| compound | symmetry | theory | remark | semilocal Eg(surface)/Eg(bulk) [%] |
|---|---|---|---|---|
| hexagonal Au1 O2 Y1 | P6_3/mmc | derived from a search for surface states (r2SCAN) | - | 95 |
| orthorhombic As1 O5 Sb1 | P2_12_12_1 | derived from a search for surface states (r2SCAN) | may differ on a face or cut of like energy | 58 |